HSE06 + transition-state theory with a kT/h prefactor predicts that an O-vacancy defect near the Al₂O₃–In₀.₅Ga₀.₅As(001) (cation-terminated) interface (5.8 Å into the amorphous Al2O3 from interface 1, the upper cation-terminated (001) face of In0.5Ga0.5As against Al2O3, total charge +2, reaction: H in the O vacancy + H on a nearby anion → the vacancy + H2) (remark: one path at one site in one model; not checked against measurements) has a log10 of the ZPE-corrected forward rate constant in s⁻¹ at 125 °C of 7.6 and a log10 of the ZPE-corrected forward rate constant in s⁻¹ at 400 °C of 10.0.